DFT results

Crystal  Space group  Functional  Volume [Å³/atom]
Sc2Pt5Ga  Cmmm  r2SCAN  15.8